crystal  space group  case  theory  calculated largest gap near E_F [eV]  calculated E_LUMO − E_HOMO [eV]  lab value
moganite (silica)  C2/c  -  HSE06@PBE  7.648  7.648  SiO2 (amorphous, fused silica): band gap = 9.0 eV (298 K)
MgInAlO4  R3m  neutral Al antisite on the In site (AlIn), 28-atom cell  DFT (PBEsol)  2.493  2.493  -
ordered Sn0.25Ge0.25Si0.5O2  Cmmm  neutral O vacancy defect (VO) (next to 1 O, 2 Si and 1 Sn), 24-atom cell  BLYP+D3  2.313  2.313  -
W2MoS5Te  Cm  neutral native S interstitial (S_i), 27-atom cell  DFT (r2SCAN)  1.159  1.159  -